Simulation summary

compound, system, method, remark, Bader charge of O (ground state) [e], "Bader charge of O (with the core hole, counting its charge) [e]", adsorbate's gain of Bader electrons with the core hole (which overstates the charge transfer)
fluorinated (001)-oriented m-HfO2 slab with 7.6 bridge-bonded F atoms per nm², "O atom (bonded to C, and to Hf of the surface) of intact adsorbed HCOOH, adsorbate coverage of 0.95 per nm²", r2SCAN on r2SCAN+rVV10 geometries, "one of several forms of this termination; the surface is metastable, as it has a lower form", -1.23, -0.70, 0.16